DFT-PBEsol gives the jump of one host Hf atom into a neighboring Hf vacancy in Al3Hf [I4/mmm] (3.92 Å jump with fractional vector 0, -1, 0, D022 structure) (remark: not checked against measurements; may depend on the cell's size; another atom leaves its site on the way) a migration barrier of 4.19 eV.